Simulation summary

According to GFN1-xTB (tight binding), TiMo2S8 (P-3m1) (at 2 GPa) has an atomic volume of 21.1 Å3/atom.